Calculated properties

Calculations on Pt solute in intermetallic OsAl (Pm-3m) (chemical-potential range limited by precipitation of the pure elements or by vacancies forming spontaneously, without other compounds as competing phases) with RPBE on r2SCAN geometries (remark: the same calculation in r2SCAN missed its lab check; this route is in doubt) yield a Q (V_Os mechanism, equilibrium, Os-rich, from the most stable site) of 3.98 eV, a Q (V_Al mechanism, equilibrium, Os-rich, from the most stable site) of 7.86 eV, a Q (V_Os mechanism, equilibrium, Al-rich, from the most stable site) of 3.26 eV and a Q (V_Al mechanism, equilibrium, Al-rich, from the most stable site) of 10.04 eV.